Simulation summary

When a neutral Fe vacancy in Ba3NbFe2O9 (P-3m1) (30-atom cell) is calculated with DFT (r2SCAN), the mean outward shift of the defect site's first shell of neighbours is 0.229 Å and the largest shift of a host atom is 0.317 Å.